Computed values

crystal; symmetry; case; method; remark; result
(0001)-oriented wurtzite Al0.67Sc0.33N between shorted (111)-oriented platinum electrodes; -; 8 cation planes thick, ordered alloy with zigzag chains of the rarer cation, fcc Pt strained to fit the film, abrupt single-domain model, polarized from bottom to top, with one N vacancy in the layer of cation plane 4 from the bottom, one per 55 Å², neutral cell; r2SCAN+rVV10; not checked against measurements; "uncorrected vacancy formation energy referenced to N2 at 0 K 4.09 eV; ΔNe (Bader, defect to bottom electrode's own atoms) 0.18; number of electrons donated by the defect to the top electrode's own atoms (Bader analysis) 0.14"
Si on C's site near the interface of nitrided SiO2 on the polar faces of 4H-SiC; -; 3.1 Å into the 4H-SiC from interface 2, the C face, (000-1), of 4H-SiC against nitrided SiO2, at a site bonded to 4 Si; TASK; "one site in one model; not converged with the cell's size; the same calculation in HSE06 missed its lab check"; effective electron correlation energy, U_eff, of the defect in charge state 0 1.43 eV
bare NiAl(110); -; etch step CHF3(g) → CHF (on 1 Ni) + 2 F (each on 1 Al) (CHF3 breaking its C-F bond), 0.92 nm² cell; r2SCAN+rVV10; its electronic state is in doubt; "ZPVE correction to the activation barrier from the adsorbed state -0.12 eV; ZPVE correction to the saddle-point energy relative to isolated reactants -0.12 eV"
wurtzite GaN; -; P_N–Mn_Ga pair, charge 0, spin 2, about C3v symmetry, nucleus: P with 1 Mn at 2.24 Å and 3 Ga at 2.24 Å, part of the defect, 2.24 Å from the atom with the most spin; PBEsol on HSE06 geometries; -; spin-up minus spin-down electron count in the atom's Voronoi cell -0.079 electrons
elementary step BH3* → BH2* + H* on O-covered Mo(110) with 10.7 preadsorbed O atoms per nm²; -; 1.12 nm² cell; rev-vdW-DF2; "this method missed its lab check on clean surfaces' barriers; the layer has a lower arrangement that the search missed; the layer rearranges into a higher form than its reference, and a lower one may exist"; transition-state energy relative to that on the clean surface, both referenced to the gas phase 0.50 eV
an O vacancy with added N near the interface of amorphous Al2O3 on amorphous InGaZnO4; -; 1.2 Å into the amorphous Al2O3 from interface 1; r²SCAN; "one site in one model; one charge is only metastable; the glass itself may hold the carrier; the passivant doesn't stay bonded at the defect; includes a wider rearrangement of the stack; an unsure charge correction; the same calculation in HSE06 missed its lab check"; (+5/+3) charge transition level above the a-InGaZnO4 VBM 0.30 eV
orthorhombic HfO2; #29; Ti_Hf–Sr_Hf pair, in its lowest form at each charge; HSE06; not checked against measurements; "lowest principal value of the force dipole tensor at defect charge q = -2, Fermi level at the top of the valence band (positive when it dilates the crystal) 11.0 eV; elastic dipole tensor, middle principal component, q = -2, EF at VBM, positive if the defect expands the lattice 14.1 eV; most positive principal value of the elastic dipole tensor for charge state -2, Fermi level pinned at the VBM (positive for an expansive defect) 23.9 eV"
third transition state in the aqueous cleavage of the Si-O bond of Si(OH)3-OSi(NH2)3 (a cluster model of silicon oxynitride) by water (helped by H3PO4); -; "3 further explicit waters, etchant at 1 mol/L, associative path; at this point: Si-O breaks"; B3LYP-D4/C-PCM; -; "Si-O bond distance (bond to the leaving group) 2.275 angstrom; imaginary frequency (absolute value) 131 cm-1"